According to HSE, an O vacancy with added F near the interface of amorphous HfO2 on amorphous Al2O3 (0.1 Å into the amorphous Al2O3 from interface 1) (remark: one site in one model; includes a wider rearrangement of the stack; not checked against measurements) has a binding energy (positive if bound) relative to interstitial F 5.2 Å into the amorphous HfO2 (Fermi level at the CBM of amorphous HfO2) of -2.09 eV.